First-principles data

At the r2SCAN level, layered hexagonal (held flat) ZnO with Cd on 25% of the cation sites (clamped to the wurtzite phase's (0001) plane at +1% biaxial strain, one quasi-random Zn36Cd12O48 cell) (remark: not checked against measurements) shows a ΔE relative to the wurtzite film of 181.9 meV per formula unit. At the HSE06 on r²SCAN+rVV10 geometries level, zinc and hafnium co-doped AlN, hexagonal BN-like polymorph with planarity enforced, 8.33% and 8.33% of cation sites respectively (epitaxially strained to the (0001) plane of the wurtzite phase at -3% biaxial strain, single Al40Zn4Hf4N48 SQS) (remark: not checked against measurements) shows a ΔE relative to the wurtzite film of 586.5 meV per formula unit. At the r²SCAN+rVV10 level, magnesium and silicon co-doped GaN, hexagonal BN-like polymorph with planarity enforced, 16.7% and 16.7% of cation sites respectively (epitaxially strained to the (0001) plane of the wurtzite phase at -2% biaxial strain, single Ga32Mg8Si8N48 SQS) (remark: not checked against measurements) shows a ΔE relative to the wurtzite film of 620.7 meV per formula unit. According to LDA, ZnO, layered hexagonal, buckling suppressed by constraint, Cd dopant on 8.33% of cation sites (epitaxially strained to the (0001) plane of the wurtzite phase at -2% biaxial strain, single Zn44Cd4O48 SQS) (remark: not checked against measurements) has a ΔE relative to the wurtzite film of 347.5 meV per formula unit. At the PBEsol level, magnesium and zirconium co-doped GaN, hexagonal BN-like polymorph with planarity enforced, 8.33% and 8.33% of cation sites respectively (epitaxially strained to the (0001) plane of the wurtzite phase at 0% biaxial strain, single Ga40Mg4Zr4N48 SQS) (remark: not checked against measurements) shows a ΔE relative to the wurtzite film of 412.0 meV per formula unit. According to HSE06 on r²SCAN+rVV10 geometries, layered hexagonal (held flat) AlN with Ca on 8.33% of the cation sites and Hf on 8.33% of the cation sites (clamped to the wurtzite phase's (0001) plane at -3% biaxial strain, one quasi-random Al40Ca4Hf4N48 cell) (remark: not checked against measurements) has a ΔE relative to the wurtzite film of 584.4 meV per formula unit. At the HSE06 on r²SCAN+rVV10 geometries level, calcium and silicon co-doped AlN, hexagonal BN-like polymorph with planarity enforced, 16.7% and 16.7% of cation sites respectively (epitaxially strained to the (0001) plane of the wurtzite phase at -1% biaxial strain, single Al32Ca8Si8N48 SQS) (remark: not checked against measurements) shows a ΔE relative to the wurtzite film of 534.1 meV per formula unit. At the r2SCAN level, O-doped layered hexagonal Al0.75Sc0.25N, held flat, with O on 6.25% of anion sites and 2.08% of cation sites vacant for compensation (epitaxially strained to the (0001) plane of the wurtzite phase at +2% biaxial strain, single Al35Sc12N45O3 SQS) (remark: not checked against measurements) shows a ΔE relative to the wurtzite film of 171.8 meV per formula unit.